Computed values

YOs2Si2 (No. 139), Os-189 Moessbauer spectrometry | r2SCAN meta-GGA | δ(Os) relative to the ¹⁸⁹Ir source 0.18 mm/s | Mössbauer quadrupole coupling of osmium 13.08 mm/s | EFG Vzz (Os) 18.4 ×10²¹ V/m² | asymmetry parameter of the electric field gradient at Os 0.00
NiIrCu2 (No. 99) | r2SCAN meta-GGA | Ni quadrupolar coupling constant CQ (absolute value) 0.822 MHz | highest NQR transition frequency for Ni 0.411 MHz | EFG Vzz (Ir) 2.29 ×10²¹ V/m² | asymmetry parameter of the electric field gradient at Ir 0.00
YWN3 (No. 15), Y on the W site (YW), in the growth that favours it most | r2SCAN with HSE06 band edges | energy of formation for net charge -2 with the electron chemical potential at the VBM 9.10 eV | energy of formation for net charge -3 with the electron chemical potential at the VBM 10.90 eV
C6H6CoN8O4 (C2/c) | r2SCAN+rVV10 | number of 2p electrons per nitrogen atom in filled states 2.7 | occupied N 2p band center relative to the valence band maximum -5.32 eV | number of 1s electrons per hydrogen atom in filled states 0.6 | occupied H 1s band center relative to the valence band maximum -7.33 eV
titanite (CaTiSiO5) (No. 15), Si on the Ti site (SiTi), in the growth that favours it most | r2SCAN with HSE06 band edges | energy of formation for net charge +1 with the electron chemical potential at the VBM -0.84 eV | energy of formation for net charge 0 with the electron chemical potential at the VBM 0.63 eV
Ba4TiN4 (No. 2), K atom occupying a Ba lattice site (KBa), site 2i at 0.25 0.73 0.46 | r2SCAN with HSE06 band edges | number of unpaired electrons per defect of charge +2 1 | number of unpaired electrons per defect of charge -1 0.00
Lu6WO12 (R-3), W on Lu's site, in the growth that favours it most | r2SCAN with HSE06 band edges (remark: further charges may be stable) | defect formation energy E^f for a mid-gap Fermi level -1.43 eV
BiPoCl (No. 156) | r2SCAN+rVV10 | electronic density of states N(EF) with SO coupling 0.014 per eV per atom
Ba4MgSbO8 (Cmmm) | r2SCAN meta-GGA | number of 5p electrons per barium atom in filled states 5.9 | DOS-weighted average of E − EF over occupied Ba 5p states -10.59 eV | number of 5s electrons per antimony atom in filled states 0.7 | DOS-weighted average of E − EF over occupied Sb 5s states -7.42 eV | number of 5p electrons per antimony atom in filled states 1.1 | DOS-weighted average of E − EF over occupied Sb 5p states -4.10 eV
Mn2TiS4 (No. 12) | r2SCAN+SOC | MAE 0.042 meV per magnetic atom
SnRuIrO6 (No. 102) | r2SCAN meta-GGA | computed Eg^SOC 0.23 eV
CuPd3O6 (No. 146) | HSE06 hybrid DFT | computed Eg 0.54 eV
RhPtCu3 (No. 12) | r2SCAN meta-GGA | EFG Vzz (Pt) -1.97 ×10²¹ V/m² | asymmetry parameter of the electric field gradient at Pt 0.54
Nb3O7F (Cm) | r2SCAN meta-GGA | polaronic electron mass 1.9 m_e
Y4IrTe2S (No. 10) | r2SCAN+rVV10 | EFG Vzz (Ir) -28.8 ×10²¹ V/m² | asymmetry parameter of the electric field gradient at Ir 0.29 | Ir quadrupolar coupling constant CQ (absolute value) 568 MHz | highest NQR transition frequency for Ir 288 MHz
tetragonal SrHfO3 (No. 140), Hf on the Sr site (HfSr) | r2SCAN with HSE06 band edges (remark: The perfect crystal gains by a distortion that a defect or a carrier set off in another calculation, so it is probably unstable at 0 K, and these numbers are for the undistorted form) | double donor level (2+/+) below Ec 0.68 eV
kieserite-type CoSO4·H2O, at 300 K | r2SCAN+U | a-axis κph within one 100 nm crystallite 4.2 W/mK | grain-interior phonon thermal conductivity parallel to b at 100 nm grain size 3.3 W/mK | lattice contribution to the thermal conductivity along c within one grain of size 100 nm 3.3 W/mK
HgB2F6 (C2/c) | r2SCAN+rVV10 | B quadrupolar coupling constant CQ (absolute value) 2.63 MHz | highest NQR transition frequency for B 1.31 MHz
C6H8GdNO9S (No. 2) | r2SCAN+SOC | magnetocrystalline anisotropy energy per unit volume 0.054 MJ/m³ | MAE 0.094 meV per magnetic atom
Sc5Ru4Au (No. 123) | r2SCAN meta-GGA | EFG Vzz (Au) -21.0 ×10²¹ V/m² | asymmetry parameter of the electric field gradient at Au 0.00 | Au quadrupolar coupling constant CQ (absolute value) 278 MHz | highest NQR transition frequency for Au 139 MHz
CsTlNpF6 (No. 149) | r2SCAN meta-GGA | cohesive energy Ec 4.69 eV atom⁻¹ | crystallographic density Dx 5.05 g/cm³
Sr3PaTi2O9 (No. 164) | HSE06 hybrid DFT | computed Eg 0.20 eV
ZrNi9In2 (No. 166) | r2SCAN+SOC | magnetocrystalline anisotropy energy per unit volume 0.27 MJ/m³ | MAE 0.029 meV per magnetic atom
Ni2AuZn8 (No. 12) | r2SCAN meta-GGA | Au quadrupolar coupling constant CQ (absolute value) 135 MHz | highest NQR transition frequency for Au 67.5 MHz